Simulation summary

Formula & Symmetry & System & Theory & Remark & Result \\
\hline
monoclinic RuPd$_{5}$ & C2/m, No. 12 & - & LDA (VWN) & - & average DOS within approximately ±0.2 eV of the Fermi level 1.626 states/eV per atom \\
hexagonal Hf$_{3}$Zr$_{3}$GeSi$_{2}$ & P$\bar{6}$2m, No. 189 & +1.5% biaxial strain in the (11-20) plane, other dimensions held & mBEEF & - & average DOS within approximately ±0.2 eV of the Fermi level 0.560 states/eV per atom \\
tetragonal ZnNi$_{3}$ & I4/mmm, No. 139 & on the lattice of NbNi3 & DFT (PBEsol) & - & avg. NN distance r$_{NN}$ 2.538 Å; ⟨d⟩ from the Zn site to its 12 NNs 2.562 Å \\
monoclinic Nb$_{2}$WSiGe$_{5}$ & C2, No. 5 & - & DFT (PBEsol) & - & average DOS within approximately ±0.2 eV of the Fermi level 0.347 states/eV per atom; G$_{Hill}$ 126.6 GPa; Young's modulus (Voigt–Reuss–Hill average) 305.6 GPa; polycrystalline Poisson's ratio ν (Hill average) 0.207; longitudinal sound speed in the polycrystalline material 6.105 km/s; polycrystalline shear wave velocity 3.712 km/s \\
monoclinic C$_{18}$H$_{8}$N$_{4}$O$_{2}$ & C2/m, No. 12 & at 2 GPa & rVV10 & - & calculated minimum vertical band gap 1.351 eV \\
rhombohedral Ti$_{3}$V$_{3}$MoCo & R$\bar{3}$, No. 148 & - & r2SCAN meta-GGA & - & cell volume per atom 14.3 Å3/atom \\
AuNi2VS4 & P-42m & - & HSE06 hybrid DFT & doubtful & calculated energy band gap 0.76 eV \\
MnNi6In & P4/mmm & on the lattice of MnPd6In & DFT (PBEsol) & - & calculated energy band gap 0.00 eV \\
orthorhombic BaAu$_{2}$HfSe$_{4}$ & I222, No. 23 & - & HSE06 hybrid DFT & - & ΔH$_{f}$ -1.14 eV/atom \\
Pd7Pb & Fm-3m & on the lattice of Ag7Pb & EAM (force field) & - & G$_{Hill}$ 15.98 GPa; Young's modulus (Voigt–Reuss–Hill average) 44.30 GPa; elastic stiffness coefficient c$_{11}$ 74.73 GPa; elastic stiffness coefficient c$_{12}$ 59.66 GPa; elastic stiffness coefficient c$_{44}$ 26.30 GPa; polycrystalline Poisson's ratio ν (Hill average) 0.386 \\
C1 Er1 Ge1 Ru2 & Cmcm & - & PET-OMat-S (machine-learned potential) & - & frequency of the lowest Γ-point optical mode (negative values denote imaginary frequencies) 84.10 cm^-1 \\
Ba2Y2Sn2O & I4/mmm & - & MACE-MPA-0+D3(BJ) (machine-learned potential) & - & cell volume per atom 29.4 Å3/atom \\